Computed values

Cr8Al3B6 (Cmmm) | r²SCAN | bulk elastic modulus: 180 GPa
rhombohedral PdP2 (R-3, no. 148) | r²SCAN | magnetic moment per atom: 0.00 μB/atom
Zr2Os (P-3m1) | r²SCAN | V/N: 18.9 Å³ per atom
Sr3Hg11Te2 (R-3m), wavelength: 633, thickness: 10 | r²SCAN+rVV10, from the optical spectrum | plasma frequency ωp of the free electrons: 4.15 eV